{"compound": "SmV4Cu3O12", "space_group": "C2/m", "method": "PBE+U", "enthalpy of formation [eV per atom]": -2.20}